Computed values

PBEsol gives Au(i) migration in diamond-cubic Ge (path: the lowest for long-range travel, charge +1) (remark: an unconfirmed saddle; the same calculation in r2SCAN missed its lab check) a migration volume (positive if pressure raises the barrier) of -2.8 Å³, a slope of the migration barrier with tensile biaxial strain in the (001) plane of 14 meV/%, a slope of the migration barrier with tensile strain under uniaxial stress along [110] (minimum over orientations) of 7 meV/% and a slope of the migration barrier with tensile strain under uniaxial stress along [110] (maximum over orientations) of 7 meV/%.
a collision-limit estimate on ωB97M(2)//PBE0-D3(BJ) predicts that the gas-phase reaction ReO3Br → ReO3 + Br (remark: not checked against measurements) has a log10 of an upper bound on the high-pressure rate constant in s⁻¹ (200 °C) of -21.9, a log10 of an upper bound on the high-pressure rate constant in s⁻¹ (300 °C) of -15.2 and a log10 of an upper bound on the high-pressure rate constant in s⁻¹ (400 °C) of -10.4.
r²SCAN+rVV10 predicts that the reaction GeCl2(g) → GeCl2* (addition to dangling bonds; the Ge atom bridges the two sites) at the two atoms of the upper terrace's last dimer (bare Si and bare Si) on clean Si(001)-(2×1) with rebonded SB steps (4.73 nm² simulation cell) (remark: a structure isn't fully relaxed; other bonds change too; the steps were kept buckled, though a level form with spins is lower in some methods) has a zero-point correction to the activation barrier (from the start of the path) of -0.01 eV.
r²SCAN+rVV10//rev-vdW-DF2 predicts that Cl-precovered Mo(110) (5.3 Cl per nm²) with adsorbed N2H4 (periodic surface cell of 1.12 square nanometres) (remark: the same calculation in rev-vdW-DF2 missed its lab check on clean surfaces) has an adsorption energy (negative if bound) of -1.48 eV and a change in adsorption energy from the clean surface (positive if weaker) of 0.40 eV.
B2GP-PLYP-D3(BJ)//ωB97X-D3(BJ) gives gaseous Ta(OEt)5 (name: pentaethoxotantalum) (remark: not checked against measurements) a vertical ionization energy of 9.57 eV and an adiabatic ionization energy of 8.08 eV.
RPBE//rev-vdW-DF2 predicts that Ti(N(CH3)2)2(NH2)Cl2 adsorbed on N/Ti-terminated TiN(100) (remark: the same calculation in rev-vdW-DF2 missed its lab check) has a formation energy (against Ti(s), CH4(g), NH3(g), HCl(g) and H2(g)) of 0.07 eV.
transition-state theory on ωB97M-V//PBE0-D3(BJ) predicts that the gas-phase reaction Ta(OEt)5 + H2S → Ta(OEt)4(SH) + EtOH (remark: not checked against measurements; the saddle lies below the separated products; the barrier from the reactants' complex may be much higher) has a log10 of the rate per molecule in s⁻¹ under 100 Pa of the co-reactant (200 °C) of -0.2, a log10 of the rate per molecule in s⁻¹ under 100 Pa of the co-reactant (300 °C) of 0.2 and a log10 of the rate per molecule in s⁻¹ under 100 Pa of the co-reactant (400 °C) of 0.4.
PW6B95-D3(BJ)//ωB97X-D3(BJ) predicts that the gas-phase protolysis Ir(EtCp)(cod) + CH3OH → Ir(CH3O)(cod) + EtCpH (EtCpH: 1-ethylcyclopentadiene, cod: 1,5-cyclooctadiene) (remark: the same calculation in ωB97M-V missed its lab check on transition metals' reaction enthalpies) has a reaction enthalpy at 298 K of 190.4 kJ/mol.
ωB97M-V//ωB97X-D3(BJ) predicts that the gas-phase dissociation TiCl(OMe)2⁻ → TiCl(OMe)⁻ + OCH3 (remark: not checked against measurements; unsure, as CCSD(T) disagrees; a ground state's spin is unsure) has a dissociation energy at 0 K of 4.17 eV.
ωB97X-D3(BJ) gives gaseous ZrCl(OMe)3 (name: chlorotrimethoxozirconium) a zero-point energy of 3.436 eV.
r²SCAN+rVV10 gives dual cation-doped m-HfO2 (P21/c) with Al on 6.25% and Ti on 3.12% of cation sites and charge-compensating vacancies on 1.56% of O sites (relaxed lattice parameters and positions (zero stress), one Hf29Al2TiO63 SQS, no configurational averaging) (remark: not checked against measurements) an energy relative to the polar Pca21 phase of -37.2 meV per formula unit.
r²SCAN+rVV10 gives Pt(MeCp)Me3 adsorbed on bare Co(0001) (adsorbed without dissociation, 1.19/nm²) (remark: at best metastable, as a reacted form is lower in r2SCAN+rVV10) a deformation energy of the surface of 0.10 eV, a deformation energy of the adsorbate of 0.60 eV, an interaction energy of the deformed adsorbate and surface of -1.82 eV and a nonlocal dispersion term of the adsorption energy of -0.76 eV.
LAK on r²SCAN geometries gives bulk SiGe (F-43m) in which Ga substitutes for 6.25% of the Si (N_Ga = 1.5×10²¹ cm⁻³) (ordered alloy phase, periodic dopants in the neutral charge state, undoped r2SCAN lattice vectors, spin-orbit effects omitted) (remark: not checked against measurements) a Fermi level below the valence band edge (undoped host with as many holes in rigid bands) of 0.442 eV and a density of states at the Fermi level (undoped host with as many holes in rigid bands) of 5.6e+21 per eV per cm³.
PBEsol + Boltzmann transport with a constant mean free path gives tetragonal MoTaN (space group P4/nmm) (r2SCAN-relaxed structure) (remark: not checked against measurements; the lattice has imaginary phonons at 295 K in one or more functionals) a transverse orbital magnetoresistance Δρ/ρ (averaged over three axes, with field times mean free path at 100 T nm) of 1.3 %, a transverse orbital magnetoresistance Δρ/ρ (averaged over three axes, with field times mean free path at 1000 T nm) of 36 %, a longitudinal orbital magnetoresistance Δρ/ρ (averaged over three axes, with field times mean free path at 100 T nm) of 0.58 % and a longitudinal orbital magnetoresistance Δρ/ρ (averaged over three axes, with field times mean free path at 1000 T nm) of 5.8 %.
HSE06 gives substitutional selenium on the oxygen site in α-quartz SiO2 (space group P3221) (lowest-energy structure taken separately for each charge) (remark: the supercell may bias an open shell's anisotropy; not checked against measurements) a change in formation energy at a hydrostatic volume change of -1.5% (charge +1, Fermi level at the valence band top) of 60 meV, a change in formation energy at a hydrostatic volume change of +1.5% (charge +1, Fermi level at the valence band top) of -52 meV, a change in formation energy at -2% biaxial strain in the (001) plane (charge +1, Fermi level at the valence band top) of 154 meV, a change in formation energy at +2% biaxial strain in the (001) plane (charge +1, Fermi level at the valence band top) of -105 meV, a change in formation energy at -1% strain under uniaxial stress along [100] in the most favourable orientation (charge +1, Fermi level at the valence band top) of 18 meV and a change in formation energy at +1% strain under uniaxial stress along [100] in the most favourable orientation (charge +1, Fermi level at the valence band top) of -54 meV.
PBEsol gives a periodically ordered alloy containing 1 Sc_Ga per 8 Ga lattice sites in GaAs (space group F-43m) (Ga7ScAs8 (F-43m), uncharged cell, stretched in the [111] direction with all other strains free to relax) (remark: not checked against measurements; earlier instabilities weren't tested) an ideal tensile strength (first peak of the true stress) of 10.4 GPa, an engineering tensile strain at the peak stress of 15 % and a change in the ideal tensile strength from the pure host's of -18.7 %.
HSE06-D3(BJ)//r²SCAN+rVV10 gives HfI4 adsorbed on a full inhibitor layer of bis(dimethylamino)dimethylsilane (bound by SiMe2(NMe2)2 + H* → SiC4H12N* + C2H7N; 1.7 per nm²) on amorphous HfO2 with 6.7 OH per nm² (1.19 nm² cell) (remark: not checked against measurements; one patch of a glass that a learned potential made) a molecular adsorption energy (negative if bound) of -0.98 eV.
r²SCAN-D4//ωB97X-D3(BJ) gives the gas-phase dissociative electron attachment e⁻ + PO2F → PO2 + F⁻ (remark: not checked against measurements) a thermochemical threshold energy at 0 K of 1.74 eV.
HSE06 gives interstitial Mn in anatase TiO2 (space group I41/amd) (remark: a lower state may be missing; this method missed its lab check on levels) an emission width at 300 K (electron capture at charge +4) of 0.81 eV.
r²SCAN ΔSCF on r²SCAN+rVV10 geometries predicts that a surface Ru atom (bonded to 6 Al and 4 Ru, and to 2 F of the adsorbate; 0.1 Å above the adsorbate-free surface's top heavy atom) beside reacted CF3 (split into CF (on Ru) and 2 × F (on Al and Ru)) on bare (110) face of RuAl (1.00 nm⁻² coverage) (remark: its lab check passed, but had no case like this; its calibration, in a metal, may not carry over; other products may be lower) has a core-level Ru 3d5/2 binding energy (from the Fermi level, calibrated to one measured line) of 278.55 eV.
ωB97M-V/SMD//B3LYP-D4 with 12 explicit outer waters gives the aqueous half-reaction [Ru(OH)(H2O)5]²⁺ + H⁺ + e⁻ ⇌ [Ru(H2O)6]²⁺ (remark: the method's mean absolute error on like measurements is 0.19 V; a structure keeps a stray imaginary mode) a standard reduction potential vs SHE of 0.29 V.
HSE06 predicts that O vacancy in the vicinity of the a-InGaZn4O7/a-Al2O3 interface (3.7 Å from interface 1 in a-InGaZn4O7, coordinated by 1 In and 3 Zn) (remark: one site in one model; this method missed its lab check) has an isotropic In-115 hyperfine coupling of the atom with the most spin (charge state +1) of 5020.8 MHz.
RPBE//PBE0-D3(BJ) predicts that the gas-phase reaction Al(Me-amd)Cl2 → Al(CH3NC(CH3)NCH2)Cl2 + H (Me-amd: N,N'-dimethylacetamidinate) (remark: not checked against measurements) has a reaction enthalpy at 298 K of 335.8 kJ/mol.
PBEsol gives Ga-Gd co-doped wurtzite AlN with 12.5% Ga and 12.5% Gd on the cation sites (zero external stress, random alloy modelled by one Al36Ga6Gd6N48 SQS, no domain walls) (remark: not checked against measurements) a piezoelectric constant e33 of 1.58 C/m², a piezoelectric constant e31 of -0.63 C/m², a piezoelectric constant e15 of -0.41 C/m² and a piezoelectric constant e31,f of a clamped film of -1.25 C/m².